| formula | symmetry | system | theory | remark | result | experiment |
|---|---|---|---|---|---|---|
| Cu3 Ir3 V2 | P4̄m2 | at p = 15 GPa | PW91 | - | average DOS within approximately ±0.2 eV of the Fermi level 0.954 states/eV per atom | - |
| Cd1 Hg1 S2 | P3m1 | - | PBE+D3(BJ) | - | volume per atom 25.9 Å³ per atom | - |
| L12 LaPb₃ | - | - | PBE | - | ρ_calc 10.24 g/cm^3; average distance from each atom to its closest neighbor 3.520 Å; a-axis length 4.978 Å; average distance from the Pb site to its 12 nearest neighbors 3.520 Å | a = 4.903 Å (ordered Cu3Au type) |
| Cd2 Se1 Te1 | R3̄m | under uniaxial strain of -1.2% in the [0001] direction | PBEsol | - | average DOS within approximately ±0.2 eV of the Fermi level 0.350 states/eV per atom; average vF 4.547 10⁵ m/s; E(ε) − E(0) 0.734 meV/atom; σ_uniaxial (tensile > 0) -0.710 GPa | - |
| F2 N2 Si1 V1 | Pm | - | LDA+U | - | total magnetic moment per atom 0.17 Bohr magnetons per atom | - |
| VTaWC3 | P3m1 | - | LDA (VWN) | - | total DOS at the Fermi energy 0.477 states/eV per atom | - |
| Nb1 Se2 Ta2 Te4 | Cm | under uniaxial strain of +0.75% in the [001] direction | optB88-vdW | - | calculated band gap Eg 0.00 eV | - |
| Hf1 Se6 Sn1 Zr1 | P3m1 | - | PBE+D3(BJ) | - | a-axis length 3.764 Å; c lattice constant 18.21 Å; ρ_calc 6.407 g/cm^3; average distance from each atom to its closest neighbor 2.692 Å | - |
| cubic perovskite SrNbO₃ | Pm3̄m | under uniaxial strain of -1.5% in the [110] direction | r2SCAN | doubtful | average DOS within approximately ±0.2 eV of the Fermi level 0.242 states/eV per atom | - |
| Mo1 Si6 W2 | C222 | biaxially strained by +1.6% in the (100) plane | r2SCAN | doubtful: the gap is so narrow that the bands may be crossed or inverted | calculated smallest direct gap 0.669 eV | - |
| Al1 Ga2 N3 | P3m1 | under uniaxial strain of +1.6% in the [0001] direction | LDA | - | volume per atom 11.0 Å³ per atom | - |
| Bi1 Ge1 In1 Te4 | - | isolated sheet, in-plane strain: -1%, biaxial | LDA | doubtful | hole effective mass mh* harmonically averaged over directions 0.280 mₑ | - |
| Nb3 Ta1 W4 | Cmmm | +2.25% shear, axes [001] and [010] | r2SCAN | - | average DOS within approximately ±0.2 eV of the Fermi level 0.674 states/eV per atom; E(ε) − E(0) 2.683 meV/atom; shear stress 2.349 GPa | - |
| Al1 B1 N2 | Cm | at p = 12 GPa | GLLB-SC | - | calculated smallest direct gap 4.497 eV | - |
| O3 Si1 Zn1 | Cm | under uniaxial strain of +1% in the [001] direction | PBEsol | - | longest Si–X distance (X = first-shell neighbor) 1.870 Å; average Poisson strain -0.447 % | - |
| Ge5 N8 Si1 | R3̄m | - | PBE | - | heat of formation -0.10 eV/atom | - |
| P2 Pt1 Se6 Sn1 | C2 | under uniaxial strain of +0.5% in the [001] direction | rev-vdW-DF2 | - | a-axis length 6.642 Å; unit-cell edge length b 11.56 Å; c lattice constant 7.073 Å; ρ_calc 5.373 g/cm^3; average distance from each atom to its closest neighbor 2.306 Å; shortest bond length from Sn to its first coordination sphere 2.858 Å | - |
| Mg1 O2 Zn1 | Cm | under uniaxial strain of +1.2% in the [010] direction | r2SCAN | - | calculated band gap Eg 2.39 eV | Mg0.5Zn0.5O (alloy): band gap = 4.5 eV (film) |
| Sb2 Te3 | - | isolated sheet, in-plane strain: +1%, biaxial | r2SCAN | - | EA 4.21 eV | - |
| Li1 Mg1 Mn3 O8 Zn1 | R3m | biaxially strained by -1.5% in the (0001) plane | PBEsol | - | a-axis length 5.631 Å; c lattice constant 14.65 Å; ρ_calc 4.822 g/cm^3; average distance from each atom to its closest neighbor 1.905 Å; shortest bond length from Mg to its first coordination sphere 2.023 Å; longest Mg–X distance (X = first-shell neighbor) 2.032 Å | - |
| corundum-type Rh₂O₃ | - | biaxially strained by +1.6% in the (0001) plane | SevenNet-0+D3(BJ) (machine-learned potential) | - | softest optical mode frequency at q = 0 (negative if unstable) 115.8 cm⁻¹ | - |
| GaAlSb2 | R3m | - | PBEsol | - | arithmetic mean of the Voigt and Reuss shear moduli 29.92 GPa; E_VRH 75.50 GPa; stiffness matrix element C11 97.82 GPa; stiffness matrix element C12 32.86 GPa; stiffness matrix element C13 27.50 GPa | - |
| N3 Sc2 Y1 | P3̄m1 | - | MACE-MPA-0 (machine-learned potential) | - | heat of formation -1.84 eV/atom | - |
| Al1 In1 P1 Sb1 | Pmm2 | constrained to the InGaPSb lattice | PET-MAD-S 1.6 (machine-learned potential) | - | arithmetic mean of the Voigt and Reuss shear moduli 28.02 GPa; E_VRH 72.50 GPa; Voigt-Reuss-Hill Poisson ratio ν_VRH 0.294; longitudinal acoustic velocity (polycrystalline average) 4.613 km/s; transverse acoustic velocity vT in polycrystalline form 2.493 km/s; ΘD (elastic) 275.7 K | - |